Calculated properties

At the SCAN level, Cu$_{2}$AsTe (P$\bar{6}$m2, no. 187) (on the lattice of Pd2AsTe) shows a calculated band gap E$_{g}$ of 0.00 eV. At the r²SCAN+SOC level, the lutetium gallium aluminum phosphide LuGa$_{4}$AlP$_{6}$ (P3m1, no. 156) shows a calculated band gap E$_{g}$ of 1.40 eV. Measurements on CoPS (pyrite-type derivative, tetragonal) find a band gap of 0.4 eV (298 K). At the HSEsol level, CoPS (P2$_{1}$3, no. 198) shows a calculated band gap E$_{g}$ of 2.07 eV. According to HSE06, LaPt4Zn2 (I4/mmm) has a calculated band gap E$_{g}$ of 0.00 eV. At the PBEsol+D3 level, Al$_{4}$NP$_{3}$ (P$\bar{4}$m2, no. 115) shows a calculated band gap E$_{g}$ of 0.99 eV. According to AK13, YSF (Pnma, no. 62) (on the lattice of LaSF) has a calculated band gap E$_{g}$ of 4.04 eV. According to LDA, K$_{3}$Al$_{2}$GaSb$_{3}$H$_{3}$ (Cm, no. 8) has a calculated band gap E$_{g}$ of 1.36 eV. As measured, Mg0.5Zn0.5O (alloy) has a band gap of 4.5 eV (film, metastable solid solution). According to HSE06, the magnesium zinc oxide MgZnO$_{2}$ (Pmmn, no. 59) (+1.5% biaxial strain in the (100) plane, other dimensions held) has a calculated band gap E$_{g}$ of 4.01 eV. At the r2SCAN level, CaPd2Sb (R-3m) shows a calculated band gap E$_{g}$ of 0.00 eV. At the LDA level, the lanthanum platinum phosphide LaPt$_{5}$P (P4/mmm, no. 123) shows a calculated band gap E$_{g}$ of 0.00 eV. According to PBEsol+DMFT, the rubidium chromium telluride RbCrTe$_{2}$ (R3m, no. 160) has a calculated band gap E$_{g}$ of 0.63 eV. According to r²SCAN+D3(BJ), Bi$_{4}$SSe$_{5}$ (C2/m, no. 12) has a calculated band gap E$_{g}$ of 0.37 eV.